DFT (PBEsol) gives K2CoF6 (Fm-3m) a net spin moment of 0.11 μB/atom.
HSE06 hybrid DFT gives the point defect Pb_In (next to 2 P and 2 Sb) in In2Ga8P5Sb5 (Cm) (1 in 4) a calculated HOMO-LUMO energy gap ΔEHL of 0.000 eV.
HSE06 hybrid DFT predicts that the (110) facet of Pd8Si2S (C2/m) (11.5 Å film) has a density of states N(E) averaged over approximately EF ± 0.2 eV of 0.304 states/eV per atom.
PET-OMAD-S (machine-learned potential) predicts that ZrCuGa (F-43m) has a speed of sound (longitudinal, polycrystalline) of 5.132 km/s, an aggregate shear-wave velocity VS of 2.792 km/s and a ΘD (elastic) of 358.9 K.